Calculated properties

Calculations on bismuth sesquioxide [R3] with r2SCAN meta-GGA yield a calculated least direct gap of 2.98 eV. Measurements on Bi2O3 (β, tetragonal, P-421c) find a band gap of 2.58 eV.

Calculations on Fe(OH)3·H2O [R3] with r2SCAN+U+rVV10, by a search for non-collinear orders yield a net moment with spins free to turn of 0.00 μB per formula unit.